1. OH-terminated amorphous SiO₂ (4.1 OH nm⁻²), reaction O-H* + Ru(PhEt)(Et-chd) → O-Ru(PhEt)(Et-chd·H)* (Ru(PhEt)(Et-chd) = (1-ethyl-1,4-cyclohexadiene)(ethylbenzene)ruthenium) at a full inhibitor layer of butylphosphonic acid (bound by BuPO3H2 + OH* → PC4H10O3* + H2O; 3.4 per nm²), less one molecule per cell,, 1.45 nm² cell, gas at 10 Pa: transition-state theory on HSE06-D3(BJ)//r2SCAN+rVV10 (remark: not checked against measurements; a spectator ligand has slipped on or left its metal; an unconfirmed saddle; one patch of a glass that a learned potential made; the product can fall back, so it assumes a further step that takes 1 s; the slab has a lower form; with estimated vibrations) log10 of the net turnover frequency in s⁻¹ at 150 °C, neglecting competing reactions -29.3, log10 of the net turnover frequency in s⁻¹ at 250 °C, neglecting competing reactions -26.9, log10 of the net turnover frequency in s⁻¹ at 350 °C, neglecting competing reactions -25.2